DFT results

crystal	system	theory	remark	isotope shift of the harmonic wavenumber (¹⁰B in place of ¹¹B at the defect's B) [cm-1]
wurtzite GaN	substitutional B impurity at the Ga site (B_Ga), charge +1, C3v symmetry, local vibrational mode: the 6th highest of 6, 2-fold degenerate, in a phonon gap	r2SCAN	its lab check passed, but had no case like this	3.6